Computed values

1. Cr4Te3Se5 (No. 146): GGA-PBEsol enthalpy of mixing ΔH_mix from the Pa-3 end members CrSe2 and CrTe2 18.17 meV atom⁻¹, Hill-averaged Poisson ratio 0.242, isotropic aggregate V_P 4.674 km s⁻¹, polycrystalline transverse sound velocity 2.725 km s⁻¹, Debye temperature from elastic constants 333.5 K